GePb5Sn2 (Cmm2, no. 35), biaxially strained by +3% in the (001) plane by DFT (r2SCAN) => density of states within about 0.2 eV of the Fermi level 0.210 states/eV per atom, energy relative to the unstrained cell 7.955 meV/atom, mean in-plane stress, positive in tension 1.125 GPa